alpha-GaAsO4 (P3121), +3% biaxial strain in the (11-20) plane by MACE-MPA-0 (machine-learned potential) → energy relative to the unstrained structure 5.886 meV per atom, mean in-plane stress (negative in compression) 2.013 GPa
YYbAl2O6 (P-3m1), +1.2% shear strain between [1-100] and [0001] by SevenNet-0 (machine-learned potential) → energy relative to the unstrained structure 0.355 meV per atom, σ_shear 0.777 GPa
fcc Co, NM calculation by DFT (PBE) → density of states N(E) averaged over approximately EF ± 0.4 eV 2.088 states/eV per atom
AlVSe4, isolated sheet, biaxial strain ε∥ = -0.75% by HSE06 hybrid DFT (remark: doubtful: the step to a band edge, which was taken from another method's bands, may not hold here) → workfunction 5.34 eV
Mg2CuGeO4 (Cm, #8) by DFT-LDA → density of states N(E) averaged over approximately EF ± 0.2 eV 0.310 states/eV per atom
GeSi5 (Cm, #8) by PBE0@PBE → calculated energy band gap 1.54 eV
Ag3AuCu2Sn2 (Amm2, #38), -2.25% biaxial strain parallel to (001), zero out-of-plane strain by DFT (PBE) → density of states N(E) averaged over approximately EF ± 0.2 eV 0.255 states/eV per atom, mean in-plane stress (negative in compression) -4.688 GPa
VO (I-4m2), on the lattice of FeO by DFT-LDA → mean nearest-neighbour (NN) spacing 1.879 Å, average V-site bond length (4 nearest neighbors) 1.879 Å
HfNi4Sn (F-43m, #216), (001) in-plane biaxial strain of -1% by r2SCAN meta-GGA → density ρ 11.16 g cm⁻³, mean nearest-neighbour (NN) spacing 2.529 Å, shortest bond length from Hf to its first coordination sphere 2.812 Å, largest Hf–ligand distance in the first coordination shell 2.952 Å, out-of-plane strain ε⊥ for the (001) orientation 1.132 %
Au3TaS2Te2 (Cmm2), -0.8% biaxial strain in the (010) plane by MACE-MPA-0 (machine-learned potential) → volume 28.2 Å³ per atom
Cs2Sr8Si3S5 (Fmm2) by DFT (PBE) (remark: doubtful) → density of states N(E) averaged over approximately EF ± 0.4 eV 0.459 states/eV per atom
Sn3GeSe4 (Pm), -0.5% biaxial strain in the (001) plane by rev-vdW-DF2 → volume 26.1 Å³ per atom
MgSn2O4 (C2/m, #12) by DFT-LDA → minimum distance from Sn to any other atom 1.981 Å
ZrWPBr (Pmm2) by PET-OMAD-S (machine-learned potential) (remark: without LO-TO splitting) → highest Γ-point phonon frequency 406 cm⁻¹
Hf5S6Se4 (P3m1), -1% biaxial strain in the (0001) plane by SevenNet-0+D3(BJ) (machine-learned potential) → energy relative to the unstrained structure 2.010 meV per atom, mean in-plane stress (negative in compression) -1.466 GPa
SnMo3Se2Te6 (Cm) by DFT-LDA → density of states N(E) averaged over approximately EF ± 0.4 eV 0.360 states/eV per atom